{"compound": "CaBiSe2Br", "space_group": "C2/m", "system": "wavelength: 355, thickness: 2000, diameter: 80, bias: 5, gap: HSE06, bands: semilocal, electron mobility: 30", "method": "a photodiode's simulation (drift-diffusion from r2SCAN and HSE06, with an input set by hand)", "remark": "with an input set by hand", "photodiode 3 dB bandwidth [GHz]": 1.79, "QE (λ = 355 nm) [%]": 100, "bandwidth-efficiency product [GHz]": 1.79, "photocurrent density at saturation [A/cm²]": 180.8}
{"compound": "FeAs2", "space_group": "Pnnm", "method": "DD-r2SCANH with spin-orbit coupling", "bandgap difference (lowest direct − fundamental, DD-r2SCANH) [eV]": 0.24}
{"compound": "Cu1 In3 Sr2", "space_group": "Cm", "method": "G₀W₀@r2SCAN", "G0W0 quasiparticle lifetime of electrons 2 eV above the Fermi level [fs]": 6.2, "inelastic mean free path of electrons at 2 eV from one-shot GW [nm]": 2.9, "inelastic mean free path of electrons at 5 eV from one-shot GW [nm]": 0.8, "hot-hole lifetime at 2 eV (G0W0) [fs]": 5.1, "hot-hole inelastic mean free path λh at 2 eV from one-shot GW [nm]": 2.0}
{"compound": "Ge2 N1 Y4", "space_group": "I4/mmm", "method": "r²SCAN", "modulus of elasticity in shear [GPa]": 53, "E [GPa]": 132}